{"formula": "GaN", "case": "Ag_i center, charge +2, spin 1/2, about Cs symmetry, nucleus: Ga with 4 N at 1.90 to 1.95 Å, 1.9 Å from the atom with the most spin", "xc": "HSE06", "remark": "the isotropic part lacks core polarization", "Fermi contact term for ⁶⁹Ga [MHz]": -81.9, "axial hyperfine coupling constant b of ⁶⁹Ga (with A∥ = a + 2b) [MHz]": -0.84}